* CoCp2 adsorbed on bare TiN(111), ending in Ti, coverage 1.08 per nm², intact: vdW-DF2 (remark: partly dissociated, with a bond stretched by over 18%) min. d(Co–Ti), adsorbate Co to surface Ti 2.33 Å